First-principles data

compound  space group  theory  longitudinal speed of sound [km/s]  transverse speed of sound [km/s]  Debye temperature [K]  lab value
rhombohedral B4C  R-3m  vdW-DF-cx  13.5  8.30  1392  longitudinal speed of sound 13.3 km/s, transverse speed of sound 8.78 km/s (ceramic, 298 K, hot-pressed, 97% purity, about 99% dense, unstressed, ultrasonic pulse-echo), Debye temperature 1300 K (rhombohedral)